Calculated properties

L10 PdZn in P4/mmm, +1.6% uniaxial strain along [001] by DFT-PBEsol => lowest zone-center optical phonon frequency (negative if imaginary) 173.8 1/cm
Ni4GeSi3 in Pm, +1.2% biaxial strain in the (010) plane by DFT-PBE => a-axis length 5.269 Å, lattice parameter b 3.350 Å, unit cell dimension c 5.740 Å, volumetric mass density 6.419 g/cm^3, average distance from each atom to its closest neighbor 2.308 Å, distance from nickel to the closest atom in its first coordination shell 2.285 Å
Ba2SrTi3O9 in P4mm, #99, biaxial ε∥ = +2.4%, (001) plane by rigid-ion Morse (force field) (remark: doubtful) => elastic strain energy 9.370 meV/atom, mean in-plane stress σ∥ (positive = tensile) 4.804 GPa
NbMo in Cmmm, #65, biaxial ε∥ = -1%, (001) plane by MACE-MPA-0 (machine-learned potential) => elastic strain energy 3.516 meV/atom, mean in-plane stress σ∥ (positive = tensile) -3.424 GPa
CdZn3Se2Te2 in Pm, #6, 0.5 GPa by DFT-PBEsol => electron effective mass m* 0.07 m_0
RbCdF3 in Pm-3m, #221, at the lattice parameters of RbMnF3 by DFT-PBEsol => incompressibility 120 GPa; vs lab value: unstrained RbCdF3 (Pm-3m): bulk modulus = 61.4 GPa (adiabatic)
CaLa2Sc in P-3m1, #164 by DFT-PBE => DOS within ~0.2 eV of EF 1.456 states/eV per atom, mean magnitude of the group velocity on the Fermi surface 1.876 10⁵ m/s
ZnRhP2 in R3m, #160 by PET-OMat-S (machine-learned potential) (remark: without LO-TO splitting) => highest-frequency Γ mode without LO–TO splitting 354 1/cm
pre-perovskite PbTiO3 in I4/m by DFT (LDA) => electron effective mass m* 1.07 m_0
ScInN2 in R-3m, -2% biaxial strain in the (0001) plane by DFT-PBE => strain component in the direction normal to (0001) 1.063 %
LaBi2 in Cmce, #64, biaxial ε∥ = +1%, (010) plane by DFT-PBEsol => maximum distance from La to its first-shell neighbors 3.538 Å, strain component in the direction normal to (010) -0.457 %
orthorhombic PtSi in Pnma, #62 by revPBE => DOS within ~0.2 eV of EF 0.233 states/eV per atom
ordered W0.5Mo0.5Te2 in Pm, #6, biaxial ε∥ = -3%, (001) plane by PBE+D3(BJ) => maximum distance from Mo to its first-shell neighbors 2.795 Å, strain component in the direction normal to (001) 4.610 %
zinc-blende HfC in F-43m by SevenNet-l3i5+D3(BJ) (machine-learned potential) => V/N 15.7 Å3/atom
PtAgCuAl in Pmmm, #47 by PET-MAD-S 1.6 (machine-learned potential) => incompressibility 144 GPa
ordered Hf0.25Zr0.75O2 in Pm, #6 by DFT-PBE => directionally averaged hole effective mass (harmonic mean) 2.205 m_0